Simulation summary

formula	case	theory	remark	result
freestanding (-111)-oriented monoclinic Hf0.5Zr0.5O2 (P21/c) thin film with a thickness of 6 cation layers	Hf and Zr in alternate planes, bare, doped with 2 La for Hf and 1 O vacancy per 44 Å² cell, dopants in the middle layers	r2SCAN+rVV10	not checked against measurements	mean change on doping in the bond vectors of cation layer 1 (counted from the surface, mean of both faces) 0.08 Å; mean change on doping in the bond vectors of cation layer 2 (counted from the surface, mean of both faces) 0.12 Å; mean change on doping in the bond vectors of cation layer 3 (counted from the surface, mean of both faces) 0.43 Å
single-layer MoS2 loaded with 2.9 nm⁻² of added Cl	recoil ejection of MoCl3 from the surface, MoCl3 recoiling as a unit along the outward normal, bound to the surface by 2 Mo–S bonds, its Mo initially 2.06 Å below the uppermost atom, 1.40 nm² supercell at 0 K	HSE06 on r2SCAN geometries	not checked against measurements	frozen-atom removal energy (to take neutral MoCl3 far away with every atom frozen) 3.27 eV
gaseous Y(NMe2)2(OH)⁺	doublet, cation of: bis(dimethylamido)(hydroxo)yttrium	ωB97X-D3(BJ)	-	shortest Y-N distance (center to ligand) 2.068 Å; longest Y-N distance (center to ligand) 2.401 Å; Y-O distance 1.979 Å; N-Y-N angle 103 degrees; smallest N-Y-O angle 102 degrees; largest N-Y-O angle 116 degrees
dissociation of adsorbed Si2H6 into 2 SiH3* on Si-terminated Mo3Si(110) precovered with 3.7 PF3 nm⁻²	in-plane cell area 1.35 nm²	r2SCAN+rVV10//rev-vdW-DF2	the same calculation in rev-vdW-DF2 missed its lab check on clean surfaces' barriers; the layer rearranges into a higher form than its reference, and a lower one may exist; the saddle is mainly another motion than the bond's breaking; the clean surface's value is doubtful	energy of the transition state less that on the clean surface, both relative to the gas 0.84 eV